Formula & Case & Method & d(Co–H) of the new bond in the product [angstrom] \\
\hline
w-CoO(0001) with a bridging OH density of 5.7 × 10¹⁴ cm⁻² (Co native oxide model) & reaction OH* + H2 → H* + H2O, 1.40 nm² supercell & r2SCAN+rVV10 & 1.58 \\